First-principles data

According to HSE, CuBe4O5 (copper beryllium oxide) (Imma) (remark: the magnetic order is undecided) has a net magnetic moment μ of 0.00 Bohr magnetons per atom.
According to r2SCAN+rVV10, the Co-Bi compound CoBi3 (P2/c) has a net magnetic moment μ of 0.41 Bohr magnetons per atom.